Crystal, Symmetry, System, Functional, Result
(1 0 0) SrScHfPt2 surface, #119, 9.1 Å film, optB86b-vdW, calculated bandgap energy 0.0 eV
HZn2BO4, #4, "Fe at the Zn position (site 2 of 2), 1 in 8", HSE06 hybrid DFT, ΔE_sub 0.1 eV